DFT results

With PBEsol ΔSCF on r²SCAN+rVV10 geometries, we obtain for a Si atom (in SiH; bonded to H, and to 2 Ru of the surface; one of 2 alike) of reacted Si2H6 (split into 2 × SiH (on Ru) and 4 × H (on Ru)) on bare RuAl(110) (coverage 1.00 per nm²) (remark: its lab check passed, but had no case like this; other products may be lower) a binding energy of the Si 2p3/2 photoemission line (zero at the Fermi level, calibrated using one measured line) of 99.30 eV.
With r²SCAN+rVV10//rev-vdW-DF2, we obtain for cleavage of bromine from surface-bound MoOBr2, with MoOBr and Br both staying adsorbed, on Mo3Si(110) terminated by silicon (remark: the same calculation in rev-vdW-DF2 missed its lab check) an activation energy (E_a) relative to the adsorbed reactant state of 0.20 eV.